When the AlMg2Pd5(100) surface (No. 55) (8.1 Å film) is calculated with DFT (PBEsol), the density of states within about 0.2 eV of the Fermi level is 0.372 states/eV per atom. When the ordered LaP0.2As0.8(010) surface (No. 71) (9.1 Å film) is calculated with DFT (PBEsol), the density of states within about 0.2 eV of the Fermi level is 0.050 states/eV per atom. When the Ni7Pt3(100) surface (No. 12) (12.8 Å film) is calculated with r2SCAN meta-GGA, the density of states within about 0.2 eV of the Fermi level is 0.946 states/eV per atom, the spin polarisation near the Fermi level is -70.00 % and the largest spin moment on one atom is 1.040 μB. We ran r2SCAN+D3(BJ)-ATM on the PdV4(010) surface (No. 69) (6.4 Å film) and found that its density of states within about 0.2 eV of the Fermi level is 1.042 states/eV per atom.